[HSE06] half-Heusler ZrIrAs, neutral As-on-Zr antisite, 48-atom cell: theoretical largest energy gap near the Fermi level = 0.630 eV, theoretical HOMO-LUMO gap = 0.000 eV
[r2SCAN+rVV10+SOC] Cu2ZnSiSe4 in Pmn21, C substituting for Si, 1 in 4 (remark: doubtful: it includes the strain energy of another functional's geometry): substitution energy E_sub = 4.02 eV
[HSE06] orthorhombic NaCdAs in #62, Sn dopant on an As site, 12.5% Sn: theoretical HOMO-LUMO gap = 0.000 eV
[HSE06] orthorhombic La2CN3Cl in #65, neutral La-site vacancy (6-fold site), 28-atom cell: mean outward displacement of first-shell atoms from the defect site = -0.059 Å, largest displacement of a host atom = 1.730 Å